Calculated properties

* AlMe2(OiPr) adsorbed on bare Ru(0001), coverage 0.99 per nm², reacted: split into AlC4H10O (on Ru) and CH3 (on Ru), 1 Al-C bond opened: r²SCAN+rVV10 (remark: this method missed its lab check; counts from the monomer, though the vapour can be largely dimers; other products may be lower) reactive adsorption energy relative to the gas-phase molecule (negative = exothermic) -3.15 eV
* SiH3(NMe2) adsorbed on Ge(100)-(2×1), with one Cl on each dimer atom, coverage 0.78 per nm², reacted: split into SiC2H8NCl (with Cl from the surface, unbound) and H (on Ge), 1 Si-H bond opened: HSE06-D3//r²SCAN+rVV10 (remark: not checked against measurements; other products may be lower) reactive adsorption energy relative to the gas-phase molecule (negative = exothermic) -0.93 eV
* PH3/β-Si3N4(0001) (clean surface), coverage 0.67 per nm², reacted: split into PH2 (on Si) and H (on N), 1 P-H bond opened: ωB97M-V//r²SCAN+rVV10 (remark: not checked against measurements; the surface is metastable, as it has a lower form; other products may be lower) reactive adsorption energy relative to the gas-phase molecule (negative = exothermic) -2.12 eV
* trifluoroacetylacetone (enol) adsorbed on hydroxylated monoclinic HfO2(-111), with 2.3 terminal OH and 2.3 bridging OH per nm², coverage 0.76 per nm², reacted: split into C5H4O2F3 (on Hf) and H (on O), 1 O-H bond opened: RPBE-D3//r²SCAN+rVV10 (remark: not checked against measurements; other products may be lower) reactive adsorption energy relative to the gas-phase molecule (negative = exothermic) -1.59 eV
* BCl3 on an otherwise clean W(110) surface, coverage 0.88 per nm², reacted: split into BCl (on W) and 2 × Cl (on W), 2 B-Cl bonds opened: vdW-DF2 (remark: the same calculation in r2SCAN+rVV10 missed its lab check; other products may be lower) reactive adsorption energy relative to the gas-phase molecule (negative = exothermic) -3.18 eV
* acetylacetone (enol) adsorbed on hydroxylated wurtzite ZnO(0001), with 5.6 bridging OH per nm², coverage 0.92 per nm², reacted: split into C5H7O2 (on Zn) and H (on O), 1 O-H bond opened: rev-vdW-DF2//r²SCAN+rVV10 (remark: not checked against measurements; the slab has an unscreened polarization field; other products may be lower) reactive adsorption energy relative to the gas-phase molecule (negative = exothermic) -1.78 eV
* NH2/Si0.5Ge0.5(100) with OH bonded to the dimer Si and H bonded to the dimer Ge, alternating from side to side along the row, coverage 0.82 per nm², reacted: NH3 (with H from the surface, unbound): rev-vdW-DF2//r²SCAN+rVV10 (remark: not checked against measurements; one random arrangement of the alloy; other products may be lower) reactive adsorption energy relative to the gas-phase molecule (negative = exothermic) -2.50 eV
* HBr on an unpassivated rutile TiO2(110) surface, coverage 0.87 per nm², reacted: split into Br (on Ti) and H (on O), 1 Br-H bond opened: rev-vdW-DF2//r²SCAN+rVV10 (remark: not checked against measurements; depends on the slab's thickness) reactive adsorption energy relative to the gas-phase molecule (negative = exothermic) -1.38 eV
* H2S-adsorbed hydroxylated m-ZrO2 (-111) surface, 4.5 bridging OH groups/nm², coverage 0.75 per nm², reacted: split into SH (on Zr) and H (on O), 1 S-H bond opened: ωB97M-V//r²SCAN+rVV10 (remark: not checked against measurements; other products may be lower) reactive adsorption energy relative to the gas-phase molecule (negative = exothermic) -1.20 eV
* NH2 adsorbed on Si(110), with one H on each top Si atom, coverage 0.80 per nm², reacted: NH3 (with H from the surface, on Si): rev-vdW-DF2//r²SCAN+rVV10 (remark: not checked against measurements; electrons probably enter the slab's conduction band, so it's sensitive to the cell and method; other products may be lower) reactive adsorption energy relative to the gas-phase molecule (negative = exothermic) -1.85 eV
* PH3 on the clean Ti-terminated TiN(111) surface, coverage 1.08 per nm², reacted: split into PH (on Ti) and 2 × H (on Ti), 2 P-H bonds opened: rev-vdW-DF2 (remark: the same calculation in r2SCAN+rVV10 missed its lab check; other products may be lower) reactive adsorption energy relative to the gas-phase molecule (negative = exothermic) -5.14 eV
* CF3COOH adsorbed on amorphous SiO2 with 2.1 OSiMe3 and 2.1 OH per nm², coverage 0.69 per nm², reacted: C3H4O2F3 (with CH3 from the surface, on Si): r²SCAN+rVV10 (remark: not checked against measurements; one small patch, and a learned potential made the glass; the surface is metastable, as it has a lower form; other products may be lower) reactive adsorption energy relative to the gas-phase molecule (negative = exothermic) -1.72 eV
* AlEt3 adsorbed on bare amorphous InGaZnO4, coverage 0.86 per nm², reacted: split into AlC4H10 (on O) and C2H5 (on Ga), 1 Al-C bond opened: ωB97M-V//r²SCAN+rVV10 (remark: not checked against measurements; one small patch, and a learned potential made the glass; counts from the monomer, though the vapour can be largely dimers; other products may be lower) reactive adsorption energy relative to the gas-phase molecule (negative = exothermic) -4.35 eV
* AlCl3 on GaN(0001) covered by F at three-quarters of a monolayer, counted per top Ga atom, coverage 0.95 per nm², reacted: split into AlCl2 (on F and Ga) and Cl (on Ga), 1 Al-Cl bond opened: rev-vdW-DF2//r²SCAN+rVV10 (remark: not checked against measurements; the slab has an unscreened polarization field; counts from the monomer, though the vapour can be largely dimers; other products may be lower) reactive adsorption energy relative to the gas-phase molecule (negative = exothermic) -3.31 eV
* SiMe3(OMe) adsorbed on bare α-Al2O3(0001), coverage 0.73 per nm², reacted: split into SiC3H9O (on Al and O) and CH3 (on Al), 1 Si-C bond opened: rev-vdW-DF2//r²SCAN+rVV10 (remark: not checked against measurements; other products may be lower) reactive adsorption energy relative to the gas-phase molecule (negative = exothermic) -1.87 eV